Within GGA-PBEsol, orthorhombic SnSi3 (Pmmn) is found to have a calculated minimum vertical band gap of 0.310 eV.

Pt on the Rh site in rhombohedral Mg2RhBiO6 (R3) (1-in-4 replacement) was studied in GGA-PBEsol, where its density of states N(E) averaged over approximately E_F ± 0.4 eV equals 0.270 states/eV per atom.

Within HSE06+D3, a freestanding sheet of rhombohedral PtS2 (platinum(IV) sulfide) (R-3m) (1 layer thick) is found to have an EA of 4.3 eV.

Within r²SCAN, Ba on the Y site (site 2 of 2) in rhombohedral CaY2ZrO6 (R3) (1-in-8 replacement) is found to have a net magnetic moment of the simulation cell (spin only) of 1 Bohr magnetons and a maximum spin magnetic moment on a single atom of 0.135 Bohr magnetons.